Calculated properties

| formula | space group | case | theory | lowest optical-branch frequency at the BZ center (negative for an imaginary mode) [cm^-1] |
|---|---|---|---|---|
| trigonal CdZnSSe | P3m1, #156 | uniaxial strain ε = -0.8% along [0001] | PBEsol | 42.53 |
| hcp Sc | P63/mmc | - | PBEsol | 137.1 |
| Ir2PtNiAl4 | Pm | - | SevenNet-0 (machine-learned potential) | 68.40 |
| rhombohedral PbCdSeTe | R3m, #160 | at a pressure of 4 GPa | PET-OMat-S (machine-learned potential) | 66.49 |